Simulation summary

formula; symmetry; case; functional; remark; result
SiO₂/Si(001) stack (structure 3); -; "Si atom (bonded to 3 Si at 2.31 to 2.38 Å; 0.0 Å from the defect's centre; 0.7 Å into the Si from the interface) at a Si dangling bond (backed by three Si, a centre of the Pb family) (charge -1; 0.7 Å into the Si from the interface) in a stack"; r2SCAN ΔSCF on HSE06 geometries; "atoms' shifts narrowly missed their lab check; one small model of the interface; the frozen core made Si's shifts 12% too large in test molecules"; Si 2p core-level shift (CLS) referenced to the same atom in the defect-free cell -1.53 eV
diamond cubic silicon; -; Beᵢ, charge +2, atom: Si with 4 Si at 2.38 Å and 1 Be at 2.40 Å, 2.4 Å from the defect; r2SCAN ΔSCF; "such values missed their lab check; one k-point can split like atoms by about 0.3 eV; the frozen core may make Si's shifts 10 to 20% too large"; "ΔE_B(Si 2p) relative to the perfect crystal 0.95 eV; initial-state component of the silicon 2p XPS chemical shift, referenced to the defect-free host 0.98 eV; screening contribution to the Si 2p binding-energy shift with respect to the pristine crystal -0.03 eV"
SiO2 on 4H-SiC(11-20); -; "Si atom (bonded to 1 F at 1.59 Å and 3 C at 1.81 to 1.89 Å; bonded to the added F; 0.8 Å into the 4H-SiC from the interface) at a Si dangling bond (backed by three C) with added F (charge 0; 0.2 Å into the 4H-SiC from the interface) in a stack"; HSE06 ΔSCF; "atoms' shifts narrowly missed their lab check; one small model of the interface; the frozen core made Si's shifts 12% too large in test molecules"; Si 2p BE shift (reference: mean peak position inside defect-free 4H-SiC) 0.53 eV
sinoite (disilicon dinitride oxide); -; B_Si, charge -1, atom: Si with 1 O at 1.63 Å and 3 N at 1.71 to 1.74 Å, 2.8 Å from the defect; r2SCAN ΔSCF; "such values missed their lab check; the frozen core may make Si's shifts 10 to 20% too large"; "ΔE_B(Si 2p) relative to the perfect crystal -0.88 eV; initial-state component of the silicon 2p XPS chemical shift, referenced to the defect-free host -0.87 eV; screening contribution to the Si 2p binding-energy shift with respect to the pristine crystal -0.01 eV"
β-silicon nitride; P6₃/m; B_Si, charge -1, atom: Si with 4 N at 1.72 to 1.76 Å, 2.8 Å from the defect; r2SCAN ΔSCF; "such values missed their lab check; the frozen core may make Si's shifts 10 to 20% too large"; "ΔE_B(Si 2p) relative to the perfect crystal -0.68 eV; initial-state component of the silicon 2p XPS chemical shift, referenced to the defect-free host -0.67 eV; screening contribution to the Si 2p binding-energy shift with respect to the pristine crystal -0.01 eV"